formula	symmetry	case	method	remark	result
In₂SeS	P-3m1, #164	two-dimensional crystal, thickness of 4 layers	DFT-PBE	-	ionization potential 5.6 eV
Ag	Fm-3m	-	PBE+rVV10L	-	DOS within ~0.4 eV of E_F 0.315 states/eV per atom
TiAl₃O₆	R3, #146	neutral Ti-site vacancy, vs. pure elements, 40 atoms/cell	r2SCAN+D3(BJ)	doubtful: it includes the strain energy of another functional's geometry	energy of formation 1.7 eV
(0001) CrSi2-type tantalum digermanide surface	-	t_film = 6.8 Å	DFT-PBE	-	mean nearest-neighbour distance 2.670 Å; extent of the slab's atomic coordinates along the surface normal 4.893 Å; separation of the closest pair of atoms 2.593 Å
(001) Mg₂ZnO₃ surface	C2/m, #12	t_film = 11.3 Å	vdW-DF-C09	doubtful: it includes the strain energy of another functional's geometry	surface formation energy 1.9 J m-2
(100) silver indium selenide surface	P4/nmm, #129	t_film = 5.9 Å	PBEsol+D3(BJ)	-	DOS within ~0.2 eV of E_F 0.590 states/eV per atom
(110) Al₂MnCu surface	P4/mmm, #123	t_film = 7.9 Å	PET-OMat-S (machine-learned potential)	-	surface formation energy 1.5 J m-2
calcium fluoride	Fm-3m, #225	La at the Ca position, 1 out of 8	DFT-PBE	-	net μ_spin per cell 0.926 μB; max. atomic spin moment m_s 0.240 μB
Ga₃PAsSb	P3m1, #156	neutral As antisite on the Ga site (next to 3 P and 1 Sb), vs. pure elements, 24 atoms/cell	DFT (LDA)	-	energy of formation 1.8 eV
CdHgCa₂S₄	P3m1, #156	P at the S position (next to 1 Ca and 3 Cd), 1 out of 16	PBE0@PBE	-	calculated energy of the lowest unoccupied state relative to the highest occupied state 1.842 eV; net μ_spin per cell 1 μB; max. atomic spin moment m_s 0.272 μB
AgAu	R-3m, #166	Cu at the Ag position, 1 out of 16	DFT-PBEsol	-	ΔE_sub 0.3 eV
Ga₂NP	R3m, #160	C at the N position, 1 out of 7	DFT-PBEsol	-	ΔE_sub 1.5 eV
tantalum carbide	F-43m, #216	neutral Ta-site vacancy, C-rich environment, 32 atoms per supercell	DFT-PBE	-	energy of formation 4.1 eV
NaLiNb₂Br₁₂	Pc, #7	two-dimensional crystal, thickness of 2 layers	PBE+D3(BJ)	doubtful	ionization potential 6.6 eV
BiSbI₆	-	two-dimensional crystal	HSEsol	-	ionization potential 6.9 eV
(11-20) Ti₂CN surface	R-3m, #166	t_film = 4.5 Å	DFT-PBE	-	mean nearest-neighbour distance 2.087 Å; extent of the slab's atomic coordinates along the surface normal 3.160 Å; separation of the closest pair of atoms 2.046 Å